| Compound | Symmetry | Theory | Density [g/cm³] | Mean distance to the nearest neighbour [Å] | Lattice constant a [Å] | Mean distance from Zn to its 6 nearest neighbours [Å] |
|---|---|---|---|---|---|---|
| Zn4Se3S | No. 221 | r2SCAN | 6.064 | 2.628 | 5.257 | 2.628 |